Calculated properties

* alpha-beryllium oxide, Zn interstitial defect, at the global minimum of its migration energy profile: r²SCAN (remark: not checked against measurements) lowest principal value of the elastic dipole tensor for q = +2, E_F = E_VBM (positive = expansive) 17.0 eV, median eigenvalue of P_ij for q = +2 and E_F = E_v (positive = lattice expansion) 18.9 eV, highest principal component of the elastic dipole tensor, P_max (charge state +2, Fermi level at the valence band maximum, positive for expansion of the host) 32.2 eV
* freestanding Hf0.5Zr0.5O2 membrane with (210) faces and 8 cation layers, derived from the antipolar orthorhombic Pbca polymorph, Miller indices referred to a 10.0 × 5.2 × 5.1 Å cell, alternating Hf and Zr planes, 3 H2O adsorbed per 73 Å² cell on each surface: r2SCAN+rVV10 (remark: not checked against measurements; sensitive to the arrangement of H; the k-mesh can miss a band edge) IP (surface with the higher vacuum level) 6.25 eV, E_vac − E_VBM at the surface with the lower E_vac 6.18 eV, depth of the conduction band minimum below the higher of the two surface vacuum levels 2.19 eV, electron affinity χ at the face with the lower vacuum level 2.11 eV, calculated electronic band gap (counting any surface states) 4.07 eV
* perovskite BaTiO3 with 2 Sr for Ba and 2 Zr for Ti in 8 formula units, one quasi-random cell, stress-free, space group Cm, pseudocubic axes a ≤ b ≤ c: LDA (remark: not checked against measurements; its symmetry isn't settled) lattice parameter a 3.966 Å, lattice constant b 3.966 Å, unit cell parameter c 4.039 Å, formula-unit volume 63.54 Å³, mean angle subtended at a shared anion by adjacent octahedral cations 173.2 deg, maximum lattice angle deviation from 90° 0.2 deg
* (2×1) Si0.5Ge0.5(100) with one chlorine atom chemisorbed on each atom of the surface dimers, etch step (*Si)GeCl3 + *Si-Cl → *Si-*Si + GeCl4(g), where the two that stay were already bonded before the step (GeCl4 leaving, with a neighbour's Cl; once the site has reacted with 2 HCl), reacting Ge initially has nearest neighbors Cl at 2.15, 2.16 and 2.16 Å and Si at 2.45 Å and loses its bond to the one at 2.45 Å, 1.22 nm² cell: rev-vdW-DF2//r2SCAN+rVV10 (remark: r2SCAN+rVV10 missed its lab check on barriers; a higher saddle may lie on the way; includes the strain of a crowded layer; one random arrangement of the alloy; the saddle covers only part of the step) activation energy 1.22 eV, overall reaction barrier, taken as the greatest climb from any state to a later one on the energy profile including desorption 1.46 eV
* hydroxylated wurtzite ZnO(0001) surface with 5.6 OH per nm² in bridge sites, C atom (in CH3; bonded to 3 H, and to Zn of the surface) of reacted AlMe3 (split into C2H6Al (on O) and CH3 (on Zn)), coverage 0.92 × 10¹⁴ cm⁻²: r2SCAN+rVV10 (remark: the slab has an unscreened polarization field; other products may be lower) minimum bond distance r_min(C–H) 1.09 Å, maximum C–H bond length 1.10 Å, length of the C-Zn bond to the substrate 2.00 Å, height above the topmost non-hydrogen atom of the adsorbate-free surface 0.9 Å
* CHF3 adsorbed on monolayer WS2 (freestanding), not dissociated, surface concentration 0.72E14 cm-2: ωB97M-V//r2SCAN+rVV10 (remark: not checked against measurements) E_ads (negative for stable adsorption) -0.21 eV
* Ir(111) with fcc-site O at one-quarter-monolayer coverage in a (2×2) arrangement, band of the skeletal bend at CH bonded to two C and Ru (mixed with the bend of CH bonded to two C and Ru; skeletal bend at Ru bonded to 10 C; the higher in wavenumber of 2 such; one mode per cell) at the reacting site after the step RuCp2 → C10H9Ru* + H* (RuCp2 dissociates at a C-H bond of a ring), 1.0 nm² per periodic cell: r2SCAN+rVV10 (remark: not checked against measurements; the product may have lower forms) I_IR per cell (E ⊥ surface) 0.0 km/mol
* gaseous WCl3, name: tungsten trichloride: binary-encounter-Bethe (BEB) theory on G0W0 levels//ωB97X-D3(BJ) (remark: not checked against measurements) Maxwellian electron-impact ionization rate coefficient at T_e = 2 eV 4.8e-16 m³/s, Maxwellian electron-impact ionization rate coefficient at T_e = 3 eV 3.7e-15 m³/s, Maxwellian electron-impact ionization rate coefficient at T_e = 5 eV 2.4e-14 m³/s, Maxwellian electron-impact ionization rate coefficient at T_e = 10 eV 1.2e-13 m³/s